DFT results

| Formula | Space group | System | Functional | Remark | Result |
|---|---|---|---|---|---|
| δ-tungsten mononitride | - | (11-20) surface, 7.1 Å thick film | GGA-PBEsol | - | surface energy 2.13 J m-2 |
| Ge3Si3N8 | Imm2 | Al substituting for Ge (4-fold site), 1 in 6 | SCAN | doubtful: it includes the strain energy of another functional's geometry | substitution energy E_sub -1.14 eV |
| titanium | - | slab cut parallel to the (11-20) plane, thickness ≈ 9 Å | GGA-PBEsol | doubtful | density of electronic states g(E) within roughly 0.2 eV on either side of the Fermi level 1.106 states/eV per atom |
| Mg2CdZn3O6 | P3m1 | neutral Mg interstitial, 36-atom cell, from the pure elements | LDA | doubtful: it includes the strain energy of another functional's geometry | formation enthalpy -1.21 eV |
| WMo3O12 (tungsten molybdenum oxide) | #8 | isolated sheet, 2-layer-thick film | rev-vdW-DF2 | - | average electron effective mass 0.56 m_0 |
| KNaY4Cu2S8 | Amm2 | - | PET-OMAD-S (machine-learned potential) | - | bulk elastic modulus 55 GPa |
| anatase-type SnO2 | I41/amd | (110) surface, 7.1 Å film | GGA-PBE | doubtful: it includes the strain energy of another functional's geometry | surface energy 1.36 J m-2 |
| ScAlN2 (scandium aluminum nitride) | #59 | (010) surface, 6.5 Å thick film | HSE | - | theoretical E_g 2.47 eV |
| Ge2NBr | - | isolated sheet | HSEsol | - | valence band maximum below the vacuum level 5.69 eV |
| KLaHf2O6 (potassium lanthanum hafnium oxide) | #44 | (100) surface, 5.9 Å thick film | r²SCAN | - | electron affinity 1.58 eV |
| Fe2Ni2B3 (iron nickel boride) | #15 | P at the B position (PB) (10-fold site), x_P = 8.33% | GGA-PBEsol | doubtful: the average over energy may be far from the value at the Fermi level itself, and can even change the other way | density of electronic states g(E) within roughly 0.4 eV on either side of the Fermi level 0.736 states/eV per atom |
| InAlO3 | P63/mmc | - | MACE-MPA-0+D3(BJ) (machine-learned potential) | - | V/N 11.0 Å³/atom |